Computed values

ScAlSi in No. 63, without spin polarization / r²SCAN / energy of formation -0.47 eV per atom
Ru2TaSn in I4/mmm / r²SCAN / energy of formation -0.32 eV per atom
Si(NH3)H3I in No. 160 / r2SCAN+D4 / energy of formation -0.29 eV per atom
WTcCl6 in No. 5 / r2SCAN+U+rVV10 / energy of formation -0.97 eV per atom
ScV2Mn6Ge4 in No. 191 / r²SCAN / energy of formation -0.17 eV per atom
C2N2S2 in No. 15 / r2SCAN+D4 / energy of formation 0.56 eV per atom
NbCo4Be2Si2 in No. 123 / r²SCAN / energy of formation -0.33 eV per atom
CoScTaO5 in Cmc21 / PBE / energy of formation -2.51 eV per atom
TiV in No. 227 / PBE / energy of formation 0.10 eV per atom
YCo3P2 in No. 191 / r²SCAN / energy of formation -0.73 eV per atom
LiNiRhCl6 in No. 146 / r²SCAN / energy of formation -1.22 eV per atom
LiBa4Sb3O12 in Im-3m / PBE / energy of formation -2.12 eV per atom